Computed values

CaMg2NAs (P4/mmm) was studied in PET-OMat-S+D3(BJ) (machine-learned potential), where its C44 equals 55.12 GPa, its ν_VRH equals 0.187, its polycrystalline longitudinal sound velocity equals 6.838 km/s, its isotropic aggregate VS equals 4.244 km/s and its θD from the mean sound velocity equals 544.6 K.

In5P2As3 (I-4m2) was studied in PET-OMat-S (machine-learned potential), where its C44 equals 36.70 GPa, its ν_VRH equals 0.273, its estimated Vickers hardness (empirical correlation) equals 4.191 GPa, its polycrystalline longitudinal sound velocity equals 4.197 km/s, its isotropic aggregate VS equals 2.346 km/s and its θD from the mean sound velocity equals 255.0 K.